| formula | symmetry | system | theory | remark | surface energy γ [J/m2] |
|---|---|---|---|---|---|
| (11-22) KBa2RuNb2O9 surface | P-3m1 | - | r2SCAN | - | 1.26 |
| (101) Cu2RhIrRe2S8 surface | I-4 | - | r2SCAN | may be polar | 0.99 |
| calcium zinc sulfide (Ca3Zn2S5) | Pnma | (210) facet | r2SCAN | - | 0.74 |
| potassium manganese arsenide (KMn4As3) | P4/mmm | (001) facet | r2SCAN | - | 0.29 |
| magnesium rhodium zinc boride (Mg2Rh5ZnB2) | P4/mbm | (110) facet | r2SCAN | - | 1.89 |
| antiperovskite MgCo3C | Pm-3m | (110) surface | PBEsol | - | 2.71 |
| hafnium cobalt hydride (Hf2Co2H) | Cmce | (001) facet | PBEsol | - | 2.03 |
| Pr5As2O10Cl | C2/m | (001) surface, another cut | r2SCAN+rVV10 | may be polar | 0.76 |
| Cs2AuBi | Cmme | (101) surface | r2SCAN | - | 0.17 |
| (101) CaB2O4 surface | P21 | - | r2SCAN | - | 0.97 |
| (100) intermetallic Ti2VGa surface | P4/mmm | - | r2SCAN | - | 1.98 |
| V5Rh3 | P-4m2 | (100) surface | r2SCAN | - | 2.55 |
| (20-1) BeInAl2SiN5 surface | P21 | - | r2SCAN | - | 2.02 |
| barium gold oxide (BaAu2O2) | I41/amd | (103) facet | r2SCAN | may be polar | 0.73 |
| FeRhSb | F-43m | (210) surface | r2SCAN | - | 1.31 |
| (10-14) Ag2TaSbO6 surface | R-3 | - | r2SCAN | - | 1.14 |
| (01-13) CaTi2CN2 surface | P-3m1 | - | r2SCAN | - | 1.44 |
| magnesium zinc oxide (Mg3ZnO4) | P-6m2 | (0001) facet | r2SCAN | - | 0.82 |
| Sc3PtC4 | Immm | (101) surface | r2SCAN | - | 1.96 |
| (10-1) Nb2VSe8S surface | P21/m | - | r2SCAN+rVV10 | - | 0.20 |
| calcium indium antimonide (CaIn2Sb2) | R-3m | (10-11) facet | r2SCAN+rVV10 | - | 0.69 |
| Zr3Ti3Cr6Ge5Si | P-62m | (21-31) surface | r2SCAN | - | 2.14 |
| (010) K2Ba3Nb2Re2O13 surface | Cmcm | - | r2SCAN | - | 0.46 |
| Cu3In3Ga2P2S6 | P-42c | (212) surface | r2SCAN+rVV10 | may be polar | 0.88 |
| (101) Tl5Te2I surface | I4/mcm | - | r2SCAN+rVV10 | - | 0.33 |
| (02-21) Cs6O(NO3)(N3)3 surface | R-3c | - | r2SCAN+rVV10 | perhaps lowered by a distortion | 0.19 |
| (111) L12 Fe3Ge surface | - | - | r2SCAN+rVV10 | - | 2.08 |
| (10-13) intermetallic MnIrGa surface | P63/mmc | - | r2SCAN | - | 1.43 |
| ThCr2Ge2 | I4/mmm | (112) surface | PBEsol | - | 1.64 |
| manganese sulfide (MnS2) | P-3m1 | (0001) facet | r2SCAN+rVV10 | - | 0.17 |
| titanium manganese hydride (TiMnH) | P4/nmm | (001) facet | r2SCAN | - | 1.83 |
| FeBe2B2 | Pnnm | (011) surface | r2SCAN | - | 0.53 |